Formula	Case	Method	Remark	Result
a-HfO2 with OH coverage of 6.7 nm⁻²	surface O atom (bonded to H and Hf, and to Al of the adsorbate; donating an H bond to O; 1.1 Å below the adsorbate-free surface's top heavy atom) beside intact adsorbed AlMe2Cl, surface coverage 0.84 nm⁻²	r2SCAN ΔSCF on r2SCAN+rVV10 geometries	its lab check passed, but had no case like this; one small patch, and a learned potential made the glass	core-level O 1s binding energy (from the vacuum level of the adsorbate-free surface, calibrated to one measured line) 536.17 eV; core-level O 1s binding-energy shift (relative to the substrate's own line) 1.82 eV; initial-state part of the O 1s shift (relative to the substrate's own line) 0.72 eV; final-state (screening) part of the O 1s shift (relative to the substrate's own line) 1.10 eV
low-cristobalite SiO2 (101) facet terminated by single silanols at 4.9/nm²	surface O atom (bonded to H, and to Ge of the adsorbate; accepting an H bond from O, donating an H bond to O; 1.4 Å above the adsorbate-free surface's top heavy atom) beside reacted GeF4 (split into F3GeHO (with OH from the slab, with no bond to the surface) and F (on Si)), surface coverage 0.61 nm⁻²	r2SCAN ΔSCF on r2SCAN+rVV10 geometries	its lab check passed, but had no case like this; other products may be lower	core-level O 1s binding energy (from the vacuum level of the adsorbate-free surface, calibrated to one measured line) 538.75 eV; core-level O 1s binding-energy shift (relative to the substrate's own line) 0.78 eV; initial-state part of the O 1s shift (relative to the substrate's own line) 0.55 eV; final-state (screening) part of the O 1s shift (relative to the substrate's own line) 0.23 eV
amorphous InGaZnO4 with 6.9 OH per nm²	surface O atom (bonded to H and 2 Zn, and to Al of the adsorbate; donating an H bond to O; 1.3 Å below the adsorbate-free surface's top heavy atom) beside reacted AlEt3 (split into C4H10Al (on O) and C2H5 (on Ga)), coverage 0.86 per nm²	r2SCAN ΔSCF on r2SCAN+rVV10 geometries	its lab check passed, but had no case like this; one small patch, and a learned potential made the glass; the surface is metastable, as it has a lower form; other products may be lower	core-level O 1s binding energy (from the vacuum level of the adsorbate-free surface, calibrated to one measured line) 536.74 eV; core-level O 1s binding-energy shift (relative to the substrate's own line) 2.20 eV; initial-state part of the O 1s shift (relative to the substrate's own line) 1.11 eV; final-state (screening) part of the O 1s shift (relative to the substrate's own line) 1.09 eV
hydroxylated bixbyite Y2O3(111) surface with 3.1 bridging OH groups per nm²	surface O atom (bonded to H and 3 Y; level with the surface's top heavy atom; one of 3 alike)	PBEsol ΔSCF on r2SCAN+rVV10 geometries	its lab check passed, but had no case like this	core-level O 1s binding energy (from the vacuum level, calibrated to one measured line) 535.34 eV; core-level O 1s binding-energy shift (relative to the substrate's own line) 2.20 eV